InAl3P4 (space group P-43m), Ir on Al's site, an ordered alloy
functional: DFT-r2SCAN
remark: this charge state isn't settled
Bader charge of the Ir atom (defect charge 0): -0.17 e
Bader charge of the Ir atom (defect charge -1): -0.22 e
Bader charge of the Ir atom (defect charge -2): -0.30 e